{"formula": "TiTaNb2C2N2", "sg": "R-3m, rhombohedral", "xc": "r²SCAN", "volume [Å³ per atom]": 10.9}
{"formula": "ZrTiRu2Rh2Al2", "sg": "P4mm, tetragonal", "xc": "HSE", "formation energy [eV per atom]": -1.19}
{"formula": "Sr2HfTa3O7", "sg": "I4mm, tetragonal", "xc": "r²SCAN", "volume [Å³ per atom]": 14.0}
{"formula": "GaHfNbO6", "sg": "Pc", "xc": "HSE", "volume [Å³ per atom]": 11.1}
{"formula": "Ag3Au3In", "sg": "Imm2, orthorhombic", "xc": "r2SCAN, from the Fermi surface", "mean plasma frequency [eV]": 7.36}
{"formula": "Zr2NbAl", "sg": "Cmcm", "case": "(010) surface", "xc": "r²SCAN", "surface energy [J/m²]": 1.99}
{"formula": "Si5C6", "sg": "R-3c, rhombohedral", "case": "(21-31) facet", "xc": "r²SCAN", "remark": "may be polar", "surface energy [J/m²]": 2.81}
{"formula": "NaGeTaO5", "sg": "C2/c, monoclinic", "case": "(22-1) facet", "xc": "r2SCAN+rVV10", "surface energy [J/m²]": 1.37}
{"formula": "BeGa2O4", "sg": "R-3, rhombohedral", "xc": "HSE", "lattice thermal conductivity along a at 300 K by the Boltzmann equation in HSE06 [W/(m K)]": 13.13, "lattice thermal conductivity along b at 300 K by the Boltzmann equation in HSE06 [W/(m K)]": 13.13, "lattice thermal conductivity along c at 300 K by the Boltzmann equation in HSE06 [W/(m K)]": 21.67, "free path beyond which half of the heat is carried at 300 K by the Boltzmann equation in HSE06 [nm]": 125.1, "mean lattice thermal conductivity with one isotope of each element at 300 K by the Boltzmann equation in HSE06 [W/(m K)]": 16.15, "share of the heat-carrying phonons' scattering that is by four-phonon collisions at 300 K by the Boltzmann equation in HSE06 [%]": 4.0}
{"formula": "MnGe7O16", "sg": "Cmmm, orthorhombic", "case": "temperature: 300", "xc": "Boltzmann equation in r2SCAN", "remark": "without scattering by spins", "mean lattice thermal conductivity in r2SCAN at 300 K [W/(m K)]": 37.5, "lattice thermal conductivity in its worst direction at 300 K by the Boltzmann equation in r2SCAN [W/(m K)]": 27.31, "ratio of the best direction's lattice thermal conductivity to the worst's at 300 K by the Boltzmann equation in r2SCAN": 2.10}
{"formula": "Bi2MgTiO6", "sg": "R3, rhombohedral", "xc": "HSE", "calculated least direct gap [eV]": 4.25, "calculated band gap with spin-orbit coupling [eV]": 3.81, "density [g/cm³]": 7.70, "energy above competing phases [meV/atom]": 25}
{"formula": "Co4Ni4Cu", "sg": "I4/mmm", "xc": "r²SCAN", "largest atomic moment [μB]": 1.97, "magnetisation [T]": 1.23, "size of the spin polarisation at Fermi level [%]": 67, "lead of parallel spins over the best other order [meV per magnetic atom]": 67}
{"formula": "LuYO3", "sg": "P63cm", "xc": "r²SCAN", "volume [Å³ per atom]": 14.4}
{"formula": "Li2Ca6Sc4O11", "sg": "R-3m, rhombohedral", "xc": "r²SCAN", "remark": "the magnetic order is undecided", "largest atomic moment [μB]": 0.10, "magnetisation [T]": 0.04, "size of the spin polarisation at Fermi level [%]": 3}
{"formula": "CaY3O2N2", "sg": "P4/mmm", "xc": "r²SCAN", "volume [Å³ per atom]": 14.2}
{"formula": "HoBeB4", "sg": "Cmmm", "xc": "r²SCAN", "phonon-limited resistivity at 300 K along the best direction in r2SCAN [μΩ cm]": 5.97, "ratio of the highest to the lowest resistivity by direction in r2SCAN": 4.96, "phonon-limited resistivity at 77 K by Ziman's formula in r2SCAN [μΩ cm]": 0.55, "rise of the phonon-limited resistivity with temperature at 300 K [% per K]": 0.532, "Drude lifetime of the electrons at 300 K in r2SCAN [fs]": 17.6, "plasma energy in r2SCAN [eV]": 4.85}
{"formula": "AgGe2P3", "sg": "Imm2, orthorhombic", "xc": "r2SCAN+rVV10", "calculated band gap [eV]": 0.00}
{"formula": "HfSi2As2S2", "sg": "P-3m1, trigonal", "case": "temperature: 300", "xc": "r2SCAN+D4", "lattice thermal conductivity along c at 300 K by the Boltzmann equation in r2SCAN [W/(m K)]": 0.99}
{"formula": "Ga3Rh5O12", "sg": "R3, rhombohedral", "case": "temperature: 300", "xc": "Boltzmann equation in r2SCAN", "mean lattice thermal conductivity in r2SCAN at 300 K [W/(m K)]": 23.2, "lattice thermal conductivity in its worst direction at 300 K by the Boltzmann equation in r2SCAN [W/(m K)]": 22.87, "ratio of the best direction's lattice thermal conductivity to the worst's at 300 K by the Boltzmann equation in r2SCAN": 1.04, "mean width of the phonons, as a share of their frequency, at 300 K by the Boltzmann equation in r2SCAN [%]": 0.94, "share of the lattice thermal conductivity that is tunnelling between modes at 300 K by the Boltzmann equation in r2SCAN [%]": 1.66}
{"formula": "Rb2Tl2HgMn5Te8", "sg": "Pccm", "xc": "r2SCAN+rVV10", "volume [Å³ per atom]": 32.0}
{"formula": "delafossite AuAlO2", "sg": "R-3m, rhombohedral", "case": "temperature: 300", "xc": "r²SCAN", "lattice thermal conductivity in its best direction at 300 K by the Boltzmann equation in r2SCAN [W/(m K)]": 40.54, "mean lattice thermal conductivity with one isotope of each element at 300 K by the Boltzmann equation in r2SCAN [W/(m K)]": 38.79, "share of the heat-carrying phonons' scattering that is by four-phonon collisions at 300 K by the Boltzmann equation in r2SCAN [%]": 12.1, "free path beyond which half of the heat is carried at 300 K by the Boltzmann equation in r2SCAN [nm]": 47.5, "lattice thermal conductivity along a at 300 K by the Boltzmann equation in r2SCAN [W/(m K)]": 40.54, "lattice thermal conductivity along b at 300 K by the Boltzmann equation in r2SCAN [W/(m K)]": 40.54}
{"formula": "Sc4GeS3", "sg": "I4/mmm, tetragonal", "xc": "r²SCAN", "density [g/cm³]": 3.90, "energy above competing phases [meV/atom]": -6, "states at Fermi level [per eV per atom]": 0.37}
{"formula": "Rb3Sc(BO3)2", "sg": "Fd-3m, cubic", "case": "(111) facet", "xc": "r²SCAN", "remark": "may be polar", "surface energy [J/m²]": 0.56}
{"formula": "Sc2GeSe4", "sg": "R-3m, rhombohedral", "xc": "r2SCAN+D4", "formation energy [eV per atom]": -1.39}
{"formula": "HfMo2O8", "sg": "P-3m1, trigonal", "xc": "r²SCAN", "calculated least direct gap [eV]": 3.85}
{"formula": "CaAlSiO3N", "sg": "Pnma, orthorhombic", "xc": "r²SCAN", "formation energy [eV per atom]": -2.55}
{"formula": "InSnSb9", "sg": "R3m, rhombohedral", "xc": "r2SCAN+rVV10", "volume [Å³ per atom]": 29.9}
{"formula": "TaWSi4", "sg": "P4/mmm, tetragonal", "case": "(211) facet", "xc": "r²SCAN", "surface energy [J/m²]": 2.44}
{"formula": "Fe4Ru4AlSi7", "sg": "P-43m, cubic", "xc": "r²SCAN", "bulk modulus [GPa]": 263}
{"formula": "MgMo3Te4I4", "sg": "R3m, rhombohedral", "xc": "r2SCAN+rVV10", "largest atomic moment [μB]": 0.44, "magnetisation [T]": 0.00, "lead of parallel spins over the best other order [meV per magnetic atom]": -2}
{"formula": "CdGa2GeN4", "sg": "I-42m, tetragonal", "xc": "r2SCAN+rVV10", "formation energy [eV per atom]": -0.39}
{"formula": "ZnWO4", "sg": "C2/m", "xc": "r2SCANh", "electronic permittivity": 4.26, "lowest optical vibration at Γ [cm⁻¹]": -38, "highest vibration at Γ, with the longitudinal shift [cm⁻¹]": 1047}